S1 Te1 Ti6 (Pm) / HSE06 (remark: doubtful: it includes the strain energy of another functional's geometry) / relative energy taking the Amm2 atomic ordering with 0% unlike-species pairs as zero 1.546 meV per atom